crystal  system  theory  remark  result
a-In–Ga–Zn–O with cation ratio In:Ga:Zn = 1:2:1  O atom (bonded to 2 In and 1 Ga; 3.60 Å from the defect) at interstitial H (charge -1; as a hydroxyl; nearest metals In at 2.6 Å, Ga at 2.6 Å, In at 2.6 Å, Ga at 2.9 Å and Ga at 3.3 Å)  HSE06 on r²SCAN geometries  such values missed their lab check; a learned potential made the glass; metals trap two of the electrons, and in HSE06 such forms are almost never as stable as charge +1; includes a lasting rearrangement of the glass  ¹⁷O quadrupolar coupling constant C_Q 5.75 MHz
reaction Ru(EtCp)(dmpd)* → Ru(EtCp)* + dmpd* on Ru(0001)  dmpd: 2,4-dimethylpentadienyl  harmonic transition-state theory on rev-vdW-DF2  this method missed its lab check on barriers; only an estimate, as no saddle converged  lg(k_rev/s⁻¹) at 300 °C, site-normalised, unit coverages -18.9; log10 of the fraction of gas-phase collisions with the surface that lead to reaction at 300 °C 0.0